First-principles data

| Crystal | Symmetry | Method | Remark | Total magnetic moment per atom [Bohr magnetons per atom] |
|---|---|---|---|---|
| Al2VF9 | P-3m1 | r²SCAN+U | the magnetic order is undecided | 0.2 |
| NaYSe2 | C2/m | r2SCAN | - | 0.0 |
| VI2Br | C2/m | r²SCAN+rVV10 | the magnetic order is undecided | 0.5 |
| EuMgPd | Pnma | PBE | - | 2.3 |